Simulation summary

Task: estimate the DFT (r2SCAN) result for YGe2 (Cmcm).
Answer: average volume per atom 21.5 A^3/atom

Task: estimate the DFT (r2SCAN) result for Cs2SF6 (P-3m1).
Answer: average volume per atom 18.4 A^3/atom

Q: What does DFT (r2SCAN) give for Ni2Co7Zr3 (R-3m)?
A: The average volume per atom is 13.3 A^3/atom.

Task: estimate the DFT (r2SCAN) result for RhY6O12 (R-3).
Answer: average volume per atom 13.4 A^3/atom